Calculated properties

crystal; symmetry; theory; result
C14H15BrClN3O3; P-1, no. 2; r2SCAN+rVV10; "hole mass 19° off [101] 1.9 m_0; effective mass of holes at 16° to the b-axis 11 m_0; hole mass 2° off [10−1] 22 m_0"
Fe6GaGe; P-6m2, no. 187; r²SCAN; "n(Ge 4s) per atom summed over filled states 1.5; occupied Ge 4s band centre relative to EF -9.82 eV; n(Ge 4p) per atom summed over filled states 3.3; occupied Ge 4p band centre relative to EF -4.40 eV"
Ba4GaNbO8; P2_1/c, no. 14; r²SCAN; "mean Bader charge on barium atoms 1.57 e; mean Bader charge on gallium atoms 1.83 e; mean Bader charge on niobium atoms 2.79 e; mean Bader charge on oxygen atoms -1.36 e"
Ca4MgGa3; P4/mmm; r²SCAN; "Ca 3d PDOS at EF (states/eV/Ca atom) 0.40; Ga 4s PDOS at EF (states/eV/Ga atom) 0.039; Ga 4p PDOS at EF (states/eV/Ga atom) 0.62"
ZrRu2Si2; I4/mmm; r²SCAN; "n(Zr 4d) per atom summed over filled states 2.8; occupied Zr 4d band centre relative to EF -2.55 eV; n(Ru 4d) per atom summed over filled states 7.5; occupied Ru 4d band centre relative to EF -2.78 eV; n(Si 3p) per atom summed over filled states 2.8; occupied Si 3p band centre relative to EF -3.98 eV"
Pu2BrCl5; Pm; r2SCAN+U; magnetization M 1.25 μ_B/atom
CHfSc; Pmmn, no. 59; r²SCAN; "NN Hf–C separation 2.26 Å; NN Sc–C separation 2.28 Å"
AuNiZn6; P4/mmm, no. 123; r²SCAN; DOS at the Fermi level 0.24 per eV per atom
InNbPd2; P4/mmm, no. 123; r²SCAN; "spectral position of the reflectivity minimum 480 nm; reflectivity at the dip 46 %"
Be2MgP2; P-3m1, no. 164; HSE06; calculated band gap 1.29 eV
NiPd4AlP; P4/mmm; r²SCAN; "plasma frequency 3.02 eV; rms electron group velocity at EF 6.00 ×10⁵ m/s; ρ·λ 34.6 ×10⁻¹⁶ Ω m²; lowest Drude plasma frequency 2.83 eV; Drude plasma energy (maximum over directions) 3.37 eV; ρ0λ along the best axis 28.3 ×10⁻¹⁶ Ω m²"
Ca2LaZn2; P4/mbm, no. 127; r²SCAN; calculated band gap 0.00 eV
C3Ti2Zr2; C2/m, no. 12; r²SCAN; "imaginary dielectric function ε2 (interband only) at 0.5 eV 28; imaginary dielectric function ε2 (interband only) at 0.75 eV 17; imaginary dielectric function ε2 (interband only) at 1 eV 19; imaginary dielectric function ε2 (interband only) at 1.25 eV 19; imaginary dielectric function ε2 (interband only) at 1.5 eV 16; imaginary dielectric function ε2 (interband only) at 2 eV 14"
B4Fe4RhY2; Fmmm, no. 69; r²SCAN; "n(Y 4d) per atom summed over filled states 2.0; occupied Y 4d band centre relative to EF -3.08 eV; n(Fe 3d) per atom summed over filled states 6.8; occupied Fe 3d band centre relative to EF -2.41 eV; n(Rh 4d) per atom summed over filled states 8.2; occupied Rh 4d band centre relative to EF -3.46 eV"
Tl2SrCl4; P4122; r2SCAN+rVV10; "mean Bader charge on thallium atoms 0.75 e; mean Bader charge on strontium atoms 1.62 e; mean Bader charge on chlorine atoms -0.78 e"
Li4BeI6; Cc; r2SCAN+rVV10; "mean Bader charge on lithium atoms 0.90 e; mean Bader charge on beryllium atoms 1.62 e; mean Bader charge on iodine atoms -0.87 e"
FeTeY3; P2_1/m, no. 11; r2SCAN+rVV10; magnetization M 0.00 μ_B/atom
F6H2Ni; C2/c, no. 15; r2SCAN+U shifted to the HSE06 gap; "direct optical absorption onset E_onset at 1 μm⁻¹ 5.06 eV; calculated absorption threshold measured from the band-gap energy 0.06 eV; direct optical absorption onset E_onset at 10 μm⁻¹ 7.15 eV; absorption coefficient at 589 nm from direct transitions 0.00 per μm; photovoltaic efficiency limit of a 0.5 μm film from direct optical transitions 0.0 %"
YAlSi; Cmcm; r²SCAN; "Y 4d PDOS at EF (states/eV/Y atom) 0.40; Al 3p PDOS at EF (states/eV/Al atom) 0.095; Si 3p PDOS at EF (states/eV/Si atom) 0.23"
YRuIn2; Cmcm; r²SCAN; "Y 4d PDOS at EF (states/eV/Y atom) 0.35; Ru 4d PDOS at EF (states/eV/Ru atom) 0.66; In 5s PDOS at EF (states/eV/In atom) 0.046; In 5p PDOS at EF (states/eV/In atom) 0.28"
MgCrO4·5H2O; P-1; r2SCAN+rVV10; "stiffness coefficient c11 61.2 GPa; stiffness coefficient c12 32.8 GPa; stiffness coefficient c13 24.7 GPa; stiffness coefficient c22 61.8 GPa; stiffness coefficient c23 23.9 GPa; stiffness coefficient c33 53.6 GPa"
KMgScTe3; P2_1/m, no. 11; r2SCAN+rVV10; mean atomic volume 33.0 A^3/atom
Ga2Ge4Ir4Sr; I-42m, no. 121; r²SCAN; "n(Ge 4s) per atom summed over filled states 1.5; occupied Ge 4s band centre relative to the VBM -8.84 eV; n(Ge 4p) per atom summed over filled states 2.7; occupied Ge 4p band centre relative to the VBM -3.55 eV"
AgH4MoNS4; I-4, no. 82; r2SCAN+rVV10; "electron DOS effective mass 2.3 m_0; 300 K effective density of conduction-band states NC 8.5e+19 cm^-3; energy separation to the next conduction band 0.05 eV; effective mass of a hole (m*h) 2.0 m_0; mh* (DOS) 8.3 m_0; effective density of states in the valence band at room temperature 6e+20 cm^-3"